Calculated properties

r2SCAN+rVV10 run on bare Pt(111), C atom (bonded to 3 H and C) of intact adsorbed EtSH, coverage 0.94 per nm² finished: smallest bonded C–H distance = 1.09 Å, max. C-H bond distance = 1.10 Å, length of the C–C bond = 1.51 Å, height relative to the topmost heavy atom of the surface before adsorption = 3.4 Å
r2SCAN+rVV10 run on surface-hydroxylated (0001) α-Al₂O₃ (areal density of bridging OH = 15.3 nm⁻²), C atom (in C9H24N3Zr; bonded to 2 H, N and C; one of 3 alike) of the adsorbed product of the step O-H* + Zr(NEtMe)4 → O-Zr(NEtMe)3* + HNEtMe, coverage 0.73 per nm² (remark: the product may have lower forms) finished: smallest bonded C–H distance = 1.09 Å, max. C-H bond distance = 1.10 Å, C–N bond length = 1.46 Å, length of the C–C bond = 1.53 Å, height relative to the topmost heavy atom of the surface before adsorption = 3.6 Å
r2SCAN+rVV10 run on hydroxylated α-cristobalite SiO₂(101) (single silanols, 4.9 OH/nm²), C atom (in a molecule with no bond to the surface; bonded to 3 H and N; one of 6 alike) of intact adsorbed B(NMe2)3, coverage 0.61 per nm² finished: smallest bonded C–H distance = 1.09 Å, max. C-H bond distance = 1.10 Å, C–N bond length = 1.46 Å, height relative to the topmost heavy atom of the surface before adsorption = 2.1 Å